DFT (r2SCAN) gives tetragonal ZrHf2C3 (space group I4/mmm) a density of states within about 0.2 eV of the Fermi energy of 0.120 states/eV per atom.

DFT (r2SCAN) predicts that Cd(Hg) (site 2 of 2) in tetragonal Hg3BeTe4 (space group I-42m) (1/12 substitution) has a unit-cell parameter a of 6.348 Å, a unit cell dimension c of 12.59 Å, an average distance from the dopant site to its 4 nearest neighbors of 2.826 Å and a volume change per atom of -0.025 %.

hybrid DFT (HSE06) predicts that tetragonal Au3Ni4(100) (space group I4/mmm) (film thickness 4.1 Å) (remark: doubtful: the cells may be in different spin or electronic states, so their differences needn't come from the stated change) has a net magnetic moment μ of 0.6 μ_B/atom.

DFT-PBEsol gives a neutral Sr interstitial in SrPdF6 (space group R-3) (32-atom cell) a total magnetic moment per cell of 2 μB and a maximum local spin moment of 1.142 μB.

hybrid DFT (HSE06) predicts that Mo(Ti) in hexagonal Ti3Se4 (space group P6_3/m) (1/12 substitution) (remark: doubtful: it includes the strain energy of another functional's geometry) has a substitution energy E_sub of 1.9 eV.

hybrid DFT (HSE06) predicts that a (10-11)-oriented slab of Ga3Ag3Mg (with a thickness of about 13 Å, orientation given in the ordered crystal's own axes) has a work function φ of 4.3 eV.

DFT-PBEsol predicts that trigonal Ta2ZrSiC4(11-20) (space group P3m1) (film thickness 5.0 Å) has a surface energy per unit area of 1.9 J m-2.

hybrid DFT (HSE06) gives hexagonal Mn3Zr3Ge2Si(10-10) (space group P-62m) (film thickness 17.0 Å) a calculated band gap of 0.0 eV.

r2SCAN+rVV10 predicts that Co(Cu) in monoclinic CuSiO3 (space group P2_1/m) (1/6 substitution) (remark: not the ground state) has a unit-cell parameter a of 2.840 Å, a b of 8.620 Å, a unit cell dimension c of 4.611 Å, an average distance from the dopant site to its 4 nearest neighbors of 1.945 Å and a volume change per atom of 1.080 %.

DFT (LDA) predicts that a (0001)-oriented slab of Co3Fe2 (~10 Å slab cut parallel to {111} of the cubic parent structure, with Mn occupying the outermost Fe sites) has a density of states within about 0.2 eV of the Fermi energy of 1.658 states/eV per atom, a spin polarization P close to the Fermi level of -13.79 % and a maximum local spin moment of 1.073 μB.

HSE06+D3(BJ) gives monoclinic Ge3AsP2 (space group C2/m) a calculated band gap of 1.1 eV.

r2SCAN+SOC predicts that hexagonal PbZr2C(11-20) (space group P6_3/mmc) (film thickness 8.4 Å) (remark: doubtful: it includes the strain energy of another functional's geometry) has a surface energy per unit area of 1.8 J m-2.

vdW-DF3-opt2 gives Zr(Y) in hexagonal ScYB4 (space group P6/mmm) (1/9 substitution) a substitution energy E_sub of -1.0 eV.

DFT-PBEsol predicts that Li(Ag) (5-fold site) in tetragonal Al4InAg3La2 (space group P-4m2) (1/12 substitution) has a density of states within about 0.4 eV of the Fermi energy of 0.485 states/eV per atom.

hybrid DFT (HSE06) predicts that a (001) film of LuVO4 (about 8 Å thick (on the ordered crystal's own axes), with S for the outermost O) has a calculated smallest direct gap of 1.975 eV.

DFT-PBEsol gives tetragonal RuTa4 (space group I4/m) a C33 of 342.9 GPa, a C44 of 88.95 GPa, a VRH Poisson's ratio of 0.342, a polycrystalline longitudinal sound velocity of 4.595 km/s, an isotropic aggregate VS of 2.252 km/s and a Debye characteristic temperature from elastic data of 294.6 K.